With r2SCAN, we obtain for the (010) surface of CaIrO4 in P2_1/c, No. 14 (5.1 Å slab) a net moment of 0.17 μB per atom. Calculations on NiF3 in R-3, No. 148 with HISS yield a net moment of 0.25 μB per atom. With PBEsol, we obtain for the (001) surface of Cr2ZrS4 in C2/m, No. 12 (10.8 Å slab) a net moment of 0.86 μB per atom. Calculations on V2FeS4 in C2/m, No. 12 with HSE06 yield a net moment of 0.45 μB per atom. Calculations on perovskite RbMnF3 with PBEsol (remark: not the ground state) yield a net moment of 1.00 μB per atom. With HSE12s, we obtain for ScCr2Te4 in C2/m a net moment of 1.00 μB per atom. Calculations on PuGe3 in Pm-3m, No. 221 with PBEsol+D3(BJ) (remark: not the ground state) yield a net moment of 1.21 μB per atom. Calculations on the (010) surface of SrCuMnSe3 in P2_1/m, No. 11 (7.8 Å slab) with HSE06 yield a net moment of 0.67 μB per atom. With PBEsol, we obtain for Ti5RhCo4 in P4/mmm, No. 123 (remark: doubtful) a net moment of 0.27 μB per atom. Calculations on the (010) surface of Fe4Co in Fmmm, No. 69 (5.9 Å slab) with r2SCAN yield a net moment of 2.60 μB per atom. With PBEsol, we obtain for the (010) surface of MgVO3 in Cmcm, No. 63 (10.1 Å slab) a net moment of 0.20 μB per atom. Calculations on Fe2PdNi in I4/mmm with rMS-RPBEl yield a net moment of 1.68 μB per atom. Calculations on Sm3YRh4 in Im-3m, No. 229 with HSE06 yield a net moment of 2.14 μB per atom. With HISS, we obtain for the (001) surface of cubic V4GaSe8 (10.0 Å slab) a net moment of 0.54 μB per atom. With PBEsol, we obtain for the (001) surface of GdNbO4 in I4_1/a, No. 88 (5.5 Å slab) a net moment of 1.17 μB per atom. With r2SCAN, we obtain for the (110) surface of VRu3Si2 in P4/mmm (4.1 Å film) a net moment of 0.05 μB per atom. Calculations on Ru2Co2NiAl5 in Amm2, No. 38 with r2SCAN yield a net moment of 0.05 μB per atom. With r2SCAN, we obtain for MnAs2F12 in P-1, No. 2 a net moment of 0.33 μB per atom. With HSE06, we obtain for the (110) surface of Fe2CoPtB2 in Fmm2, No. 42 (7.4 Å slab) a net moment of 1.19 μB per atom. Calculations on Ba2DySbS6 in Fm-3m, No. 225 with r2SCAN+SOC yield a net moment of 0.50 μB per atom. With PBEsol+SOC, we obtain for the (100) surface of Ta4Co5 in I4/mmm, No. 139 (4.0 Å slab) a net moment of 0.69 μB per atom. Calculations on ordered Mo0.5W0.5IrRh3Ni3 in I-42m, No. 121 with PBEsol yield a net moment of 0.10 μB per atom. Calculations on a (10-10)-oriented slab of Be3N2 (thickness ~7 Å, Mn replacing the outermost Be atoms) with PBEsol yield a net moment of 0.39 μB per atom. Calculations on a sheet of AgCoCl3 in Cmc21 (1 layer) with EV93 (remark: not the ground state) yield a net moment of 0.60 μB per atom. With MS-PBEl, we obtain for the (11-20) surface of FePd3 in R-3m, No. 166 (8.2 Å slab) a net moment of 1.06 μB per atom. With r2SCAN, we obtain for CsRbCdNiF6 in F-43m, No. 216 (remark: not the ground state) a net moment of 0.20 μB per atom. Calculations on the (001) surface of Ni8ZnSi2 in Immm, No. 71 (5.3 Å slab) with PBEsol yield a net moment of 0.16 μB per atom. Calculations on DyHg in Pm-3m, No. 221 with LDA+U yield a net moment of 2.37 μB per atom. Calculations on the (100) surface of UAsTe in P4/nmm, No. 129 (6.1 Å slab) with SCAN+rVV10 yield a net moment of 0.78 μB per atom. With PBEsol, we obtain for the (100) surface of Sn2MnTe4 in C2/m, No. 12 (20.3 Å slab) a net moment of 0.52 μB per atom. With rMS-RPBEl, we obtain for the (110) surface of B2 GdAl in Pm-3m (5.1 Å film) a net moment of 3.89 μB per atom. With r2SCAN+rVV10, we obtain for a sheet of MnPdTe2 in R3m (2 layers) a net moment of 0.96 μB per atom.